Crystal  System  Method  Remark  Result
OSG (SiCOH) with a Si-CH2-Si to Si-O-Si ratio of 1:3 (Si32C16O48H32 cell)  one triplet O2 molecule, static, min.-energy site, 1 cell, d(center–nearest atom) = 2.33 Å in pristine glass, min. contact d(O···H) = 2.52 Å  r2SCAN+rVV10  the glass is a bond-switching model; the search can miss sites where the gas takes an electron or reacts  Bader charge of the molecule -0.03 e; share of the free molecule's spin that stays on it 0.99; bond length in the molecule 1.224 Å; largest displacement of an atom of the glass 0.21 Å; strain energy of the glass 0.02 eV
reduced-density amorphous SiO2  one CH4 molecule, static, min.-energy site, 1 cell, d(center–nearest atom) = 3.25 Å in pristine glass, min. contact d(H···O) = 2.67 Å  r2SCAN+rVV10  the glass is a bond-switching model  Bader charge of the molecule 0.01 e; longest bond length in the molecule 1.095 Å; largest displacement of an atom of the glass 0.07 Å; strain energy of the glass 0.00 eV
methyl-terminated OSG (SiCOH) with Me/Si ≈ 0.67 (Si27C18O45H54 cell)  one CO2 molecule, static, min.-energy site, 1 cell, d(center–nearest atom) = 2.65 Å in pristine glass, min. contact d(O···H) = 2.66 Å  r2SCAN+rVV10  the glass is a bond-switching model  Bader charge of the molecule -0.02 e; longest bond length in the molecule 1.171 Å; largest displacement of an atom of the glass 0.49 Å; strain energy of the glass 0.04 eV
amorphous phase of HfSiO4  one N2 molecule, at one cell's bottleneck, in a ring of 3 Hf, 4 Si and 7 O atoms, centred 1.52 Å from the nearest atom of the undisturbed glass, closest contact N to Hf 2.27 Å, at the transition state  r2SCAN+rVV10  a learned potential made the glass  Bader charge of the molecule -0.08 e; bond length in the molecule 1.107 Å; largest displacement of an atom of the glass 0.98 Å; strain energy of the glass 1.57 eV
amorphous phase of TiO2  one H2O molecule, static, min.-energy site, 1 cell, d(center–nearest atom) = 2.32 Å in pristine glass, min. contact d(H···O) = 1.95 Å  r2SCAN+rVV10  a learned potential made the glass; for the intact gas, which may also react with the glass  Bader charge of the molecule 0.05 e; longest bond length in the molecule 0.982 Å; largest displacement of an atom of the glass 0.25 Å; strain energy of the glass 0.63 eV
Si30C10O55H30 model of organosilicate glass (SiCOH) with a methyl-to-silicon ratio of 1:3  one Cl2 molecule, static, min.-energy site, 1 cell, d(center–nearest atom) = 2.81 Å in pristine glass, min. contact d(Cl···H) = 2.78 Å  r2SCAN+rVV10  the glass is a bond-switching model  Bader charge of the molecule -0.02 e; bond length in the molecule 1.995 Å; largest displacement of an atom of the glass 0.13 Å; strain energy of the glass 0.01 eV
amorphous Si42C10O64 cell representing H-free SiOC with 9 at.% C  one N2 molecule, static, min.-energy site, 1 cell, d(center–nearest atom) = 3.22 Å in pristine glass, min. contact d(N···O) = 3.04 Å  r2SCAN+rVV10  the glass is a bond-switching model; for the intact gas, which may also react with the glass  Bader charge of the molecule -0.01 e; bond length in the molecule 1.112 Å; largest displacement of an atom of the glass 0.02 Å; strain energy of the glass 0.00 eV
amorphous SiN:H network in which H makes up 20% of the atoms (Si44N62H26 cell)  one H2 molecule, at one cell's bottleneck, in a ring of 6 Si and 6 N atoms, centred 1.72 Å from the nearest atom of the undisturbed glass, closest contact H to H 1.76 Å, at the transition state  r2SCAN+rVV10  the glass is a bond-switching model  Bader charge of the molecule -0.01 e; bond length in the molecule 0.731 Å; largest displacement of an atom of the glass 0.50 Å; strain energy of the glass 0.45 eV
amorphous phase of Ga2O3  one H2 molecule, static, min.-energy site, 1 cell, d(center–nearest atom) = 2.41 Å in pristine glass, min. contact d(H···O) = 2.16 Å  r2SCAN+rVV10  a learned potential made the glass; for the intact gas, which may also react with the glass  Bader charge of the molecule -0.01 e; bond length in the molecule 0.749 Å; largest displacement of an atom of the glass 0.10 Å; strain energy of the glass 0.04 eV
phosphosilicate glass (PSG) with P:Si = 1:8 (Si32P4O74 model)  one H2O molecule, guest at the saddle point in one glass model's migration bottleneck, inside a ring with 8 Si and 8 O members, centred 1.46 Å from the nearest atom before gas insertion, tightest contact H to O 1.56 Å  r2SCAN+rVV10  the glass is a bond-switching model; a lower path may be missing  Bader charge of the molecule -0.01 e; longest bond length in the molecule 0.998 Å; largest displacement of an atom of the glass 0.88 Å; strain energy of the glass 1.80 eV
organosilicate glass (SiCOH) with one methyl group to each Si (modelled as Si22C22O33H66)  one CO2 molecule, at one cell's bottleneck, centred 1.25 Å from the nearest atom of the undisturbed glass, closest contact O to H 2.51 Å, at the transition state  r2SCAN+rVV10  the glass is a bond-switching model; the gas only turns or shifts at the saddle; one of the path's saddles is unconfirmed, so the barrier may be too low  Bader charge of the molecule -0.04 e; longest bond length in the molecule 1.168 Å; largest displacement of an atom of the glass 1.89 Å; strain energy of the glass 0.34 eV; strain energy that stays once the gas is removed 0.04 eV
hydrogenated amorphous SiC with 42 atomic percent hydrogen (simulated as Si40C44H60)  one HF molecule, saddle point at one cell's diffusion bottleneck, centred 1.68 Å from the closest atom of the pristine glass, with a shortest contact of 1.30 Å (H–H)  r2SCAN+rVV10  the glass is a bond-switching model  Bader charge of the molecule -0.08 e; bond length in the molecule 0.957 Å; largest displacement of an atom of the glass 0.53 Å; strain energy of the glass 0.27 eV
amorphous phase of Si4O5N2  one CH4 molecule, static, min.-energy site, 1 cell, d(center–nearest atom) = 2.53 Å in pristine glass, min. contact d(H···O) = 2.20 Å  r2SCAN+rVV10  a learned potential made the glass  Bader charge of the molecule 0.00 e; longest bond length in the molecule 1.094 Å; largest displacement of an atom of the glass 0.22 Å; strain energy of the glass 0.10 eV
amorphous phase of La2O3  one H2O molecule, static, min.-energy site, 1 cell, d(center–nearest atom) = 2.51 Å in pristine glass, min. contact d(H···O) = 1.54 Å  r2SCAN+rVV10  a learned potential made the glass; for the intact gas, which may also react with the glass  Bader charge of the molecule -0.12 e; longest bond length in the molecule 1.035 Å; largest displacement of an atom of the glass 0.31 Å; strain energy of the glass 0.38 eV
borophosphosilicate glass with three B and two P to 14 Si (modelled as Si28B6P4O75)  one CO molecule, at one cell's bottleneck, in a ring of 7 Si, 1 B, 2 P and 10 O atoms, centred 2.2 Å from the nearest atom of the undisturbed glass, closest contact C to O 2.55 Å, at the transition state  r2SCAN+rVV10  the glass is a bond-switching model  Bader charge of the molecule -0.03 e; bond length in the molecule 1.141 Å; largest displacement of an atom of the glass 0.96 Å; strain energy of the glass 0.86 eV
fluorosilicate glass (SiOF) with 7% F (modelled as Si36F8O68)  one H2 molecule, at one cell's bottleneck, in a ring of 12 Si and 12 O atoms, centred 2.5 Å from the nearest atom of the undisturbed glass, closest contact H to O 2.39 Å, at the transition state  r2SCAN+rVV10  the glass is a bond-switching model  Bader charge of the molecule 0.01 e; bond length in the molecule 0.743 Å; largest displacement of an atom of the glass 0.18 Å; strain energy of the glass 0.03 eV